DFT results

- a shorted capacitor of wurtzite Al0.67Sc0.33N (0001) between Al(111) electrodes, 8 cation planes thick, ordered alloy with zigzag chains of the rarer cation, fcc Al strained to fit the film, abrupt single-domain model, with 1/3 N added for each outermost cation at its top interface: RPBE on r2SCAN+rVV10 geometries (remark: not checked against measurements; an electrode reconstructed) Δ[(φn,top + φn,bottom)/2] between polarization states (up − down) -0.12 eV, up-polarity energy with respect to down polarity 0.16 J/m2
- bare Mo(110), F atom (bonded to Si, and to Mo of the surface; one of 3 alike) of intact adsorbed SiF4, coverage 0.89 per nm²: PBEsol ΔSCF on r2SCAN+rVV10 geometries (remark: not checked against measurements; at best metastable, as a reacted form is lower) chemical shift of the fluorine 1s binding energy relative to fluorine bonded to silicon in SiF4 vapour, corrected by adding the work function of the adsorbate-free surface -4.58 eV
- clean (0001) facet of Ru, RuO4 adsorbed on a full inhibitor layer of 3-hexyne (bound by hexyne → C6H9* + ½ H2; 3.2 per nm²), 1.57 nm² cell, gas at 10 Pa: transition-state theory on optB88-vdW//r2SCAN+rVV10 (remark: not checked against measurements; the adsorbed precursor is ionized, so this holds only at about one per cell; with estimated vibrations) log10 of the fractional coverage of physisorbed or chemisorbed intact molecules in equilibrium with the gas at 250 °C, not counting reactions -1.8
- polar orthorhombic (Pca21) Hf0.5Zr0.5O2 with Sn on 6.25% of the cation sites, (001) film at -2% biaxial strain, one quasi-random Hf15Zr15Sn2O64 cell, single domain, axis 1 the long one and 3 along the polarization as counted from fluorite: r2SCAN (remark: not checked against measurements) elastic tensor component C44 96 GPa, elastic tensor component C55 97 GPa, elastic tensor component C66 147 GPa
- cubic SZn (space group #216), Shockley partial of 90° character, Burgers vector 1/6⟨112⟩, line along ⟨110⟩, glide plane (111), core structure: glide set, unreconstructed, dipole array with cores 18 Å apart: r2SCAN (remark: not checked against measurements) lower end of the bond-angle range at the Zn core 90 °, largest bond angle in the Zn core 121 °, lowest Voronoi volume change per atom with respect to the bulk, Zn core -3.8 %, most positive relative deviation of an atom's Voronoi cell volume from its bulk value at the Zn core 13.2 %
- regular-density glassy SiO2 (structure created by bond switching), reaction Si-O + NH3 → Si-NH2 + H-O of one molecule with one Si-O bond, at one 1.61 Å bond picked as typical, with the attacked Si bonded to 4 O, and the leaving O to 2 Si at an angle of 132° to the bond: PBE0-D3(BJ) on r2SCAN+rVV10 geometries (remark: barely checked against measurements; the glass is a bond-switching model; probably about 0.2 eV too low, to judge by coupled cluster on molecules; the attacked bond doesn't fully break) ETS (vs. free gas + empty glass) 1.79 eV, Ea (from the molecule's lowest state next to the bond) 2.03 eV
- wurtzite AlN, nitrogen on the aluminum site, net spin 1 μB at charge +1 and 0 μB at charge 0: HSE06 configuration-coordinate difference ΔQ between the q = +1 and q = 0 equilibrium geometries 2.06 amu^½ Å, ΔR_max between charge states +1 and 0 0.48 angstrom
- gas-phase ion-pair formation e⁻ + WCl5(OEt) → WCl5⁻ + OEt⁺ (rearranged) + e⁻: r2SCAN-D4//ωB97X-D3(BJ) (remark: not checked against measurements) thermochemical reaction threshold ΔE(0 K) 6.27 eV